Simulation summary

Task: estimate the DD-r2SCAN result for substitutional Ge on the Al site adjacent to a vacancy on the O sublattice in sapphire (aluminum oxide) (net spin moment: 1 μB for charge -2, 0 μB for charge -3) (remark: the same atoms are lower as another defect; a lower electronic state was found; such values missed their lab check).
Answer: reorganization energy in charge state -2, from the optimized geometry of charge state -3 1.38 eV, Huang–Rhys factor in charge state -2, starting from the geometry of charge state -3 30, effective phonon frequency ħΩ for charge state -2 in the -2/-3 configuration coordinate diagram 37 meV, reorganization energy in charge state -3, from the optimized geometry of charge state -2 1.46 eV, Huang–Rhys factor in charge state -3, starting from the geometry of charge state -2 33 and effective phonon frequency ħΩ for charge state -3 in the -2/-3 configuration coordinate diagram 36 meV

Task: estimate the HSE06 on r2SCAN+rVV10 geometries result for Mg-doped polar orthorhombic Hf0.25Zr0.75O2 (Pca2₁) with Mg on 6.25% of cation sites and charge-compensating vacancies on 3.12% of O sites (zero stress, one Zr23Hf7Mg2O62 SQS supercell, best unconstrained minimum-energy path found for switching 32 f.u.) (remark: not checked against measurements).
Answer: polarization reversal barrier 20.0 meV per formula unit

Q: What does rev-vdW-DF2 give for Cu(hfac)(cod) adsorbed on Al/Cu-terminated θ-CuAl2(101) (cod: 1,5-cyclooctadiene, hfac: hexafluoroacetylacetonate) (remark: this method missed its lab check)?
A: The binding energy to the surface (negative if bound) is -2.43 eV and the formation energy relative to Cu(s), CH4(g), H2O(g), HF(g) and H2(g) is 15.52 eV.

Task: estimate the rev-vdW-DF2//r2SCAN+rVV10 result for rearranged fluorinated hex-La2O3(0001) carrying F and 1.7 adsorbed HF per nm² (A = 1.20 nm² per surface cell) (remark: a rebuilt layer, which a real surface needn't reach).
Answer: ΔE_vac vs. the unmodified surface (referenced to the potential deep in the slab) 0.06 eV

Task: estimate the r2SCAN+rVV10 result for one CO2 molecule in As2Se3 (amorphous) (static, min.-energy site, 1 cell, d(center–nearest atom) = 2.81 Å in pristine glass, min. contact d(O···As) = 3.11 Å) (remark: a learned potential made the glass).
Answer: net Bader charge on the molecule -0.08 e, max. bond length (molecule) 1.169 Å, Δr_max of the host atoms 0.33 Å and deformation energy of the glass 0.10 eV

Q: What does HSE06 on r2SCAN+rVV10 geometries give for HfO2:Sn (Pca2₁, Sn on 6.25% of cation sites) ((001)-oriented film at 0% biaxial strain, single Hf30Sn2O64 special quasirandom structure) (remark: not checked against measurements)?
A: The theoretical band gap (counting any defect levels) is 5.58 eV.

Task: estimate the harmonic transition-state theory on RPBE//rev-vdW-DF2 result for the reaction Ru(EtCp)(dmpd)* → Ru(EtCp)* + dmpd* on Ru(10-15) precovered with 5.9 NH per nm² (1.69 nm² cell, dmpd: 2,4-dimethylpentadienyl) (remark: the layer rearranges into a higher form than its reference, and a lower one may exist; the search may have missed a lower arrangement of the layer; may be too fast, as any rise to the separated fragments isn't counted).
Answer: log₁₀ of the reaction probability per gas-surface collision at 300 °C, without blocking by the layer -17.1

Q: What does r2SCAN give for an O atom (bonded to 2 In and 2 Zn; 3.51 Å from the defect) at an O vacancy (charge 0; the missing O was bonded to 4 In; nearest metals In at 1.4 Å, In at 2.0 Å, In at 2.4 Å, In at 2.5 Å and Zn at 3.3 Å) in a-In-Zn-O (cation ratio In:Zn = 1:1) (remark: not checked against measurements; a learned potential made the glass; with the core hole its sign may differ)?
A: The initial-state chemical shift of the O 1s binding energy from its mean in the defect-free film is 0.29 eV and the initial-state O 1s core-level binding energy shift relative to the same atom in the defect-free structure is 0.01 eV.

Q: What does r2SCAN give for an In atom (neighbours O at 2.07, 2.10, 2.11, 2.23, 2.41 and 2.54 Å; nearest metal In at 3.13 Å; 5.54 Å from the defect) at an O vacancy holding one H (charge 0; as H on metal; the missing O was bonded to 3 In; nearest metals In at 2.3 Å, In at 2.3 Å, In at 3.0 Å, Zn at 3.2 Å and Ga at 3.2 Å) in amorphous InGaZnO4 of low density (4.75 g/cm³) (remark: not checked against measurements; a learned potential made the glass; this method's Ga and In couplings were 30 to 70% too small in two measured radicals; the isotropic part lacks core polarization; this form is never the stable one in HSE06)?
A: The a_iso(¹¹⁵In) is 83.8 MHz, the principal value of A(¹¹⁵In) with the smallest magnitude is 82.8 MHz, the ¹¹⁵In hyperfine coupling tensor principal component (intermediate in magnitude) is 83.8 MHz and the ¹¹⁵In HFCC (largest-magnitude principal component) is 84.9 MHz.

Q: What does r2SCAN give for a Zn atom (bonded to 4 O; 3.64 Å from the defect) at an O vacancy (charge 0; the missing O was bonded to 1 In, 1 Ga and 2 Zn; nearest metals Ga at 1.4 Å, Zn at 1.6 Å, Zn at 1.7 Å, In at 2.7 Å and Zn at 3.3 Å) in amorphous In-Ga-Zn oxide (In:Ga:Zn = 5:1:6) (remark: not checked against measurements; a learned potential made the glass; with the core hole its sign may differ)?
A: The initial-state chemical shift of the Zn 1s binding energy from its mean in the defect-free film is 0.22 eV and the initial-state Zn 1s core-level binding energy shift relative to the same atom in the defect-free structure is 0.01 eV.

Q: What does r2SCAN on r2SCAN+rVV10 geometries give for a freestanding (111)-oriented cubic fluorite CeO2 (Fm-3m) film 5 cation layers thick (with 3 adsorbed HF per face in a 51 Å² surface unit cell) (remark: not checked against measurements; sensitive to the arrangement of H)?
A: The absolute vacuum-level difference between the two surfaces is 0.00 eV.

Q: What does PBEsol on HSE06 geometries give for Si on Al's site next to a vacancy of Al in wurtzite AlN in P63mc (charge -1, spin 1/2, about C1 symmetry, nucleus: Al with 4 N at 1.86 to 1.89 Å, 1.88 Å from the atom with the most spin)?
A: The ²⁷Al quadrupolar coupling constant is -4.13 MHz and the integrated spin magnetization in the atom's Voronoi volume is 0.005 electrons.